Simulation summary

Formula & Space group & Method & Mean atomic volume [Å³/atom] \\
\hline
K$_3$IBr$_2$ & P$\bar{3}$m1 & r2SCAN+rVV10 & 37.5 \\
NdDyH2I4 & P-6m2 & r2SCAN+rVV10 & 27.4 \\